- MgZrO3 (R3c): HSE06's gap, shifted by Allen-Heine-Cardona theory (r²SCAN) and a learned potential's expansion (of a structure that only it relaxed) band gap energy Eg at T = 300 K (phonons calculated with r2SCAN) 5.57 eV
- defect chalcopyrite zinc selenogallate: HSE06's gap, shifted by Allen-Heine-Cardona theory (r²SCAN) and a learned potential's expansion (of a structure that only it relaxed) band gap energy Eg at T = 300 K (phonons calculated with r2SCAN) 2.33 eV
- alpha-aluminium oxide: HSE06's gap, shifted by Allen-Heine-Cardona theory (r²SCAN) and a learned potential's expansion (of a structure that only it relaxed) band gap energy Eg at T = 300 K (phonons calculated with r2SCAN) 7.17 eV
- AlInS4Zn (I-4): HSE06's gap, shifted by Allen-Heine-Cardona theory (r²SCAN) and a learned potential's expansion (of a structure that only it relaxed) band gap energy Eg at T = 300 K (phonons calculated with r2SCAN) 2.98 eV